DFT results

| Crystal | Case | Method | Remark | Result |
|---|---|---|---|---|
| Sr/Zr co-substituted wurtzite AlN with cation-site fractions of 8.33% Sr and 8.33% Zr | stress-free, one quasi-random Al40Sr4Zr4N48 cell, lowest unconstrained path found for polarization reversal in 48 formula units | r²SCAN+rVV10 | - | volume per cation site at the transition state 23.16 Å3; axial ratio c/a of the saddle-point configuration 1.579; computed electronic band gap (at the transition state) 2.3 eV |
| hydroxylated monoclinic HfO$_2$(-111) surface (2.3 terminal OH/nm², 2.3 bridging OH/nm²) | surface O atom (bonded to H and 3 Hf; donating an H bond to Cl; 1.1 Å below the adsorbate-free surface's top heavy atom) beside reacted SiMe2Cl2 (split into C2H6ClSi (on Hf and O) and Cl (on Hf)), coverage 0.76 per nm² | r²SCAN on r²SCAN+rVV10 geometries | other products may be lower | initial-state Bader charge of O (no core hole) -1.38 e; Bader charge of O with the core hole (hole charge included) -0.89 e |